band alignment (HSE06, as a correction to r2SCAN+rVV10) predicts that the (11-20) facet of rhombohedral SnBaF6 [#148] (atoms: as cut, against: Si) has a ΔE_c vs Si (HSE06) of 1.04 eV, a hole barrier Φ_h from Si at the HSE06 level of 5.67 eV and a minimum band offset relative to silicon (HSE06) of 1.04 eV.